Calculated properties

Q: What does r2SCAN+rVV10 give for a free-standing (010) film of 6 cation layers cut from antipolar orthorhombic (Pbca) HfO2 (indexed on a 10.0 × 5.2 × 5.0 Å cell, with 2 HF taken up on each face per 50 Å² cell) (remark: not checked against measurements; the bare film is only metastable)?
A: The total-energy change on adsorption per HF added to the pristine slab (negative if stabilizing) is -2.989 eV.

Q: What does HSE06 on r2SCAN+rVV10 geometries give for a Pca2_1 ZrO₂ (001) slab in vacuum (6 cation layers) (polar c axis, 1×2 supercell, 3 F⁻ adsorbed on the positive surface and as many O replaced by F on the negative surface per 53 Å² cell) (remark: not checked against measurements; includes the effect of the field from its faces' net charge; it may have no barrier to the lower form; rough, as the bare film leaves this phase; only metastable)?
A: The formation energy per surface charge pair from the bare film and HF, with H₂O as byproduct (negative values are favorable) is -1.995 eV.

Task: estimate the r2SCAN+rVV10 result for a Pca2_1 Hf₀.₅Zr₀.₅O₂ (011) slab in vacuum (8 cation layers) (c-axis polarization, alternating hafnium and zirconium planes, uptake of 3 H₂O per face, negative face gaining 1 H⁺ from the positive face, both per 37 Å² cell) (remark: not checked against measurements; the bare film is only metastable).
Answer: H₂O uptake energy per cell with respect to the clean slab (negative values favor uptake) -10.047 eV